formula & space group & theory & remark & percentage area of the main crystallographic form in the equilibrium habit [%] \\
\hline
SmFe2Co2B & Cmm2 & DFT-r2SCAN & 36% if the elements aren't told apart & 19 \\